DFT results

compound & space group & case & theory & result \\
\hline
SiCCl3F3 & C2/m & (22-1) surface & r2SCAN & surface energy σ 0.02 J m-2 \\
Ge$_2$TeSe & R$\bar{3}$m, No. 166 & - & HSE06+D3 & computed direct gap E$_g$^dir 0.32 eV; computed band gap including spin-orbit coupling 0.17 eV; mass density 6.35 g/cc; signed distance to the hull of all other phases (positive above) 43 meV atom⁻¹ \\